[TM] Bi₃Sb₃O₃AsS₅ (Cm, No. 8), short dopant–dopant distance (remark: doubtful: it includes the strain energy of another functional's geometry): E(pair) − E(isolated defects) = -0.092 eV
[PET-OMAD-S (machine-learned potential)] Ti₄Al₇Ge (P1̄, No. 2), short dopant–dopant distance: E(pair) − E(isolated defects) = 0.132 eV
[HSE06] Zr₂Co₁₂GaSi₆ (Pm, No. 6), short dopant–dopant distance (remark: doubtful: it includes the strain energy of another functional's geometry): E(pair) − E(isolated defects) = 0.646 eV
[HSE06] Au2SiSb5Se6 (P1), close pair (remark: doubtful: it includes the strain energy of another functional's geometry): E(pair) − E(isolated defects) = -0.062 eV
[MACE-MPA-0 (machine-learned potential)] Sr2TaNb4CO8 (C2), far pair: E(pair) − E(isolated defects) = 0.230 eV
[SOGGA11] Ag₄Cu₂Al₇In (Pm, No. 6), short dopant–dopant distance (remark: doubtful: it includes the strain energy of another functional's geometry): E(pair) − E(isolated defects) = -0.100 eV
[PBEsol] In3Zn2Ga10P15 (P1), far pair (remark: doubtful): E(pair) − E(isolated defects) = 0.037 eV
[PET-MAD-S 1.6 (machine-learned potential)] Cs₇KCd₄Pb₄ (Cm, No. 8), middle dopant pair: E(pair) − E(isolated defects) = -0.003 eV
[HSE12s] Cs₄Al₄AsTe₇ (P1, No. 1), short dopant–dopant distance (remark: doubtful: it includes the strain energy of another functional's geometry): E(pair) − E(isolated defects) = -0.615 eV
[r2SCAN+D3(BJ)] In₇HgP₄As₄ (P1, No. 1), short dopant–dopant distance (remark: doubtful: the cell, or its vacuum, may be too small for this result): E(pair) − E(isolated defects) = -0.009 eV
[GFN1-xTB (tight binding)] In₆Al₅GeP₁₀Sb₂ (Cm, No. 8), two solute atoms far from each other (remark: doubtful: it includes the strain energy of another functional's geometry): E(pair) − E(isolated defects) = 0.830 eV
[r2SCAN] Bi₆O₃GeS₅ (Cm, No. 8), short dopant–dopant distance (remark: doubtful: it includes the strain energy of another functional's geometry): E(pair) − E(isolated defects) = -1.270 eV
[r2SCAN+rVV10] Se₁₈S₈I (P1, No. 1), two solute atoms far from each other (remark: doubtful: it includes the strain energy of another functional's geometry): E(pair) − E(isolated defects) = -0.264 eV
[HSE06+D3(BJ)] Al2In13Ga9Se24 (P31m), middle pair (remark: doubtful: it includes the strain energy of another functional's geometry): E(pair) − E(isolated defects) = 0.150 eV
[PET-MAD-S 1.6 (machine-learned potential)] TaMo₃Se₇Cl (P1, No. 1), middle dopant pair (remark: doubtful: it includes the strain energy of another functional's geometry): E(pair) − E(isolated defects) = 0.299 eV
[PBEsol] Zr₂Rh₂₅ (Immm, No. 71), short dopant–dopant distance (remark: doubtful): E(pair) − E(isolated defects) = 0.370 eV
[PET-MAD-S 1.6 (machine-learned potential)] Sc₇TaPt₂Pd₄Zn₂ (Cm, No. 8), middle dopant pair (remark: doubtful: the cells may differ in a second way, such as a distortion that only some of them made, so their differences needn't come from the stated change): E(pair) − E(isolated defects) = -0.016 eV
[r2SCAN+SOC] Y₂Nb₁₆C₉ (C2/m, No. 12), short dopant–dopant distance (remark: doubtful: it includes the strain energy of another functional's geometry): E(pair) − E(isolated defects) = -0.127 eV
[HSE06] Al4GaB7P12 (P3m1), far pair (remark: doubtful: the reference from which the result counts may be unsound): E(pair) − E(isolated defects) = -0.671 eV
[rev-vdW-DF2] Sr₂NiPt₅Ga₈ (Cm, No. 8), middle dopant pair (remark: doubtful: it includes the strain energy of another functional's geometry): E(pair) − E(isolated defects) = -0.218 eV
[r2SCAN] Ga3Al19In2Sb24 (P3), far pair: E(pair) − E(isolated defects) = -0.003 eV
[HSE06+D3] Ga₉TeSe₅S₃ (P31m, No. 157), middle dopant pair (remark: doubtful: the reference from which the result counts may be unsound): E(pair) − E(isolated defects) = -0.039 eV
[CHGNet 0.3.0 (machine-learned potential)] Y₄Hf₄Zn₇Cd (I4/mmm, No. 139), short dopant–dopant distance: E(pair) − E(isolated defects) = -0.039 eV
[PET-MAD-S 1.6 (machine-learned potential)] AgPd₁₁Cu₄B₂ (Pm, No. 6), two solute atoms far from each other (remark: doubtful: the cells may differ in a second way, such as a distortion that only some of them made, so their differences needn't come from the stated change): E(pair) − E(isolated defects) = 0.021 eV